Simulation summary

Crystal; Symmetry; System; Method; Remark; ΔE_sub [eV]
Hf5TiN6; R32; Pb substituting for Hf (site 1 of 2), 1 in 20; r²SCAN; doubtful: two programs disagree under PBEsol; 7.25
Ca2IrAgC; P4/mmm; Pt substituting for Ag, 1 in 6; PET-OMat-S (machine-learned potential); -; -0.47